DFT results

With PBEsol+D3, we obtain for RbK4CuSb2 (R-3m) a conduction-band effective mass of 0.18 m0.